First-principles data

a single Al adatom at an A step (with a square microfacet) of Zn(0001) by transition-state theory on r2SCAN+rVV10 (remark: this method missed its lab check on barriers; the search for paths was incomplete; the adatom is metastable, as it's lower once it enters or rearranges the surface; a saddle lies slightly off the traced path; only a scale, as the barrier is under 3 kT) -> rate per path of hopping on the terrace (25 °C) 8.8e+11 s⁻¹, rate per path of hopping on the terrace (100 °C) 1.1e+12 s⁻¹, rate per path of hopping on the terrace (250 °C) 1.4e+12 s⁻¹, rate per path of hopping on the terrace (400 °C) 1.6e+12 s⁻¹
a single Al adatom at an A step (with a square microfacet), with W in every second site of its edge, of Al(111) by transition-state theory on PBEsol (remark: the same calculation in r2SCAN+rVV10 missed its lab check on barriers; the adatom is metastable, as it's lower once it enters or rearranges the surface; the added element's arrangement is assumed) -> rate per path of hopping on the terrace (25 °C) 1.9e+09 s⁻¹, rate per path of hopping on the terrace (100 °C) 9.1e+09 s⁻¹, rate per path of hopping on the terrace (250 °C) 5.4e+10 s⁻¹, rate per path of hopping on the terrace (400 °C) 1.5e+11 s⁻¹
stepped Au(100) surface with a single Co adatom at a close-packed step by transition-state theory on PBEsol with r2SCAN+rVV10's prefactor (remark: the same calculation in r2SCAN+rVV10 missed its lab check on barriers) -> rate per path of hopping on the terrace (25 °C) 2.2e-06 s⁻¹, rate per path of hopping on the terrace (100 °C) 0.011 s⁻¹, rate per path of hopping on the terrace (250 °C) 170 s⁻¹, rate per path of hopping on the terrace (400 °C) 35000 s⁻¹
one adsorbed tin atom at a step with a triangular microfacet (B type) on the (111) surface of silver by transition-state theory on r2SCAN+rVV10 (remark: this method missed its lab check on barriers; the adatom is metastable, as it's lower once it enters or rearranges the surface; only a scale, as the barrier is under 3 kT) -> rate per path of hopping on the terrace (25 °C) 4.2e+11 s⁻¹, rate per path of hopping on the terrace (100 °C) 5.2e+11 s⁻¹, rate per path of hopping on the terrace (250 °C) 6.8e+11 s⁻¹, rate per path of hopping on the terrace (400 °C) 7.8e+11 s⁻¹
a single Rh adatom at a B step (with a triangular microfacet) of Pd(111) by transition-state theory on r2SCAN+rVV10 with PBEsol's prefactor (remark: this method missed its lab check on barriers; the adatom is metastable, as it's lower once it enters or rearranges the surface; the slab's magnetism may be an artefact; only a scale, as the barrier is under 3 kT) -> rate per path of hopping on the terrace (25 °C) 1.8e+11 s⁻¹, rate per path of hopping on the terrace (100 °C) 3e+11 s⁻¹, rate per path of hopping on the terrace (250 °C) 5.2e+11 s⁻¹, rate per path of hopping on the terrace (400 °C) 7.2e+11 s⁻¹
one adsorbed silver atom at a step with a triangular microfacet (B type) on the (0001) surface of osmium by transition-state theory on r2SCAN+rVV10 (remark: this method missed its lab check on barriers) -> rate per path of hopping on the terrace (25 °C) 3.3e+10 s⁻¹
a single Ti adatom at a B step (with a triangular microfacet) of Ti(0001) by transition-state theory on PBEsol (remark: the same calculation in r2SCAN+rVV10 missed its lab check on barriers; functionals disagree on its spin; only a scale, as the barrier is under 3 kT) -> rate per path of hopping on the terrace (25 °C) 1e+11 s⁻¹, rate per path of hopping on the terrace (100 °C) 1.7e+11 s⁻¹, rate per path of hopping on the terrace (250 °C) 3.1e+11 s⁻¹, rate per path of hopping on the terrace (400 °C) 4.3e+11 s⁻¹
one adsorbed gold atom at a step with a triangular microfacet (B type) on the (111) surface of iridium by transition-state theory on PBEsol with r2SCAN+rVV10's prefactor (remark: the same calculation in r2SCAN+rVV10 missed its lab check on barriers) -> rate per path of hopping on the terrace (25 °C) 1.2e+09 s⁻¹, rate per path of hopping on the terrace (100 °C) 4.9e+09 s⁻¹, rate per path of hopping on the terrace (250 °C) 2.4e+10 s⁻¹, rate per path of hopping on the terrace (400 °C) 5.7e+10 s⁻¹
a single Pt adatom at an A step (with a square microfacet) of Ni(111) by transition-state theory on RPBE (remark: the same calculation in r2SCAN+rVV10 missed its lab check on barriers) -> rate per path of hopping on the terrace (25 °C) 5.7e+10 s⁻¹
one Co adatom at the A step of Pt(111), the step with a square microfacet by transition-state theory on RPBE with PBEsol's prefactor (remark: the same calculation in r2SCAN+rVV10 missed its lab check on barriers) -> rate per path of hopping on the terrace (25 °C) 2.4e+09 s⁻¹, rate per path of hopping on the terrace (100 °C) 1e+10 s⁻¹, rate per path of hopping on the terrace (250 °C) 5.2e+10 s⁻¹, rate per path of hopping on the terrace (400 °C) 1.3e+11 s⁻¹
isolated Ru adatom at the A-type step (square microfacet) of Ru(0001), with every third edge site occupied by Ta by transition-state theory on r2SCAN+rVV10 with PBEsol's prefactor (remark: this method missed its lab check on barriers; the slab's magnetism may be an artefact; the added element's arrangement is assumed) -> rate per path of hopping on the terrace (25 °C) 20000 s⁻¹, rate per path of hopping on the terrace (100 °C) 900000 s⁻¹, rate per path of hopping on the terrace (250 °C) 6.9e+07 s⁻¹
one adsorbed hafnium atom at a step with a triangular microfacet (B type) on the (111) surface of copper by transition-state theory on PBEsol with r2SCAN+rVV10's prefactor (remark: the same calculation in r2SCAN+rVV10 missed its lab check on barriers; the adatom is metastable, as it's lower once it enters or rearranges the surface; only a scale, as the barrier is under 3 kT) -> rate per path of hopping on the terrace (25 °C) 1.8e+11 s⁻¹, rate per path of hopping on the terrace (100 °C) 2.8e+11 s⁻¹, rate per path of hopping on the terrace (250 °C) 4.6e+11 s⁻¹, rate per path of hopping on the terrace (400 °C) 6.1e+11 s⁻¹